compound & system & functional & remark & result \\
\hline
OH-terminated amorphous Al₂O₃ (7.2 OH nm⁻²) & reaction O-H* + AlMe3 → O-AlMe2* + CH4 (AlMe3 = trimethylaluminium) at a full inhibitor layer of acetic acid (bound by AcOH + OH* → C2H3O2* + H2O; 5.4 per nm²), 1.11 nm² supercell & rev-vdW-DF2//r2SCAN+rVV10 & not checked against measurements; from a constrained structure, not a true saddle; one patch of a glass that a learned potential made; the reference layer relaxed to a lower form; the slab has a lower form & saddle-point energy relative to the isolated reactants 0.27 eV; ΔE‡ (from the adsorbed state) 1.40 eV; inhibitor-induced shift in transition-state energy (inhibited minus uninhibited surface, each at its best site) 1.58 eV \\
bare Cu(111) surface & reaction HfCp(NMe2)3 → C11H22HfN3* + H* (by C-H scission; HfCp(NMe2)3 = (cyclopentadienyl)tris(dimethylamido)hafnium) at a full inhibitor layer of HCOOH (bound by HCOOH → CHO2* + ½ H2; 6.7 per nm²), less one molecule per cell,, 1.48 nm² supercell & optB88-vdW//r2SCAN+rVV10 & not checked against measurements & saddle-point energy relative to the isolated reactants -0.80 eV; ΔE‡ (from the adsorbed state) 0.35 eV; inhibitor-induced shift in transition-state energy (inhibited minus uninhibited surface, each at its best site) -0.27 eV; reaction energy to the adsorbed products, relative to the separated reactants -1.31 eV \\
Si₃₂C₁₆O₄₈H₃₂ model of organosilicate glass (SiCOH) in which one bridge in four is CH₂ & reaction Si-O + H2 → Si-H + H-O of one molecule with one Si-O bond, averaged over 3 representative bonds & r2SCAN+rVV10 & barely checked against measurements; the glass is a bond-switching model; probably about 0.2 eV too low, to judge by coupled cluster on molecules & transition-state energy relative to the gas-phase molecule and pristine glass 2.80 eV; ΔE‡ relative to the molecule's lowest minimum beside the bond 2.87 eV \\
OH-terminated amorphous SiO₂ (4.1 OH nm⁻²) & reaction O-H* + MoO2Cl2 → O-MoO2Cl* + HCl at a full inhibitor layer of acetylacetone (enol) (bound by Hacac → C5H7O2* + H*; 0.7 per nm²), 1.45 nm² supercell & ωB97M-V//r2SCAN+rVV10 & not checked against measurements; one patch of a glass that a learned potential made; the slab has a lower form & saddle-point energy relative to the isolated reactants -0.23 eV; ΔE‡ (from the adsorbed state) 0.71 eV; reaction energy to the adsorbed products, relative to the separated reactants -0.73 eV; E(separated products) − E(separated reactants) -0.29 eV \\